DFT results

Within r²SCAN, the (110) surface of brannerite-type CuV2O6 (space group C2/m) (ending in O over O and V) is found to have a computed surface bandgap E$_g$ of 1.22 eV. Within r²SCAN, Y$_2$ZnO$_4$(311) surface (space group C2/m) (ZnO (out of Y$_2$ZnO$_4$) termination above Y$_2$O$_3$ (out of Y$_2$ZnO$_4$) and Y$_2$ZnO$_4$) is found to have a computed surface bandgap E$_g$ of 3.38 eV. BiAuCl$_6$(101) surface (space group P-1) (Cl termination above Cl and 4 Cl) was studied in r2SCAN+rVV10, where its computed surface bandgap E$_g$ equals 1.76 eV. Within r²SCAN, cubic perovskite SrSnO$_3$(210) surface (half a layer of SrO termination above SnO$_2$) is found to have a computed surface bandgap E$_g$ of 2.20 eV. Sr$_2$NbN$_3$(10-1) surface (space group C2/c) (SrNb termination above N) was studied in r²SCAN, where its computed surface bandgap E$_g$ equals 1.02 eV. A (11-20)-oriented surface of Ga$_3$O$_3$(PO$_4$) (space group R3m) (GaO termination above O) was studied in r²SCAN, where its computed surface bandgap E$_g$ equals 2.67 eV. The (01-111) surface of rhombohedral Sb2Te3 (space group R-3m) (ending in Te (out of SbTe) over Sb (out of SbTe) and Te) was studied in r2SCAN+rVV10, where its computed surface bandgap E$_g$ equals 0.29 eV. Ca$_2$NiN$_2$(001) surface (space group I4/mmm) (Ca termination above N) was studied in r²SCAN, where its computed surface bandgap E$_g$ equals 0.93 eV. Ba$_2$ErCl$_7$(001) surface (space group P2$_1$/c) (Cl termination above Ba, Cl and Cl) was studied in r2SCAN+rVV10 (remark: 4f levels left out), where its computed surface bandgap E$_g$ equals 5.06 eV. Within r²SCAN, LiYSiO$_4$(011) surface (space group P2$_1$/c) (Li termination above O) is found to have a computed surface bandgap E$_g$ of 3.72 eV. Within r²SCAN, tetragonal PbTeO$_3$(110) surface (half a layer of Pb$_2$Te$_2$ termination above O) is found to have a computed surface bandgap E$_g$ of 3.18 eV. Ba$_2$SnS$_4$(110) surface (space group Ama2) (S termination above S and S) was studied in r2SCAN+rVV10, where its computed surface bandgap E$_g$ equals 2.82 eV.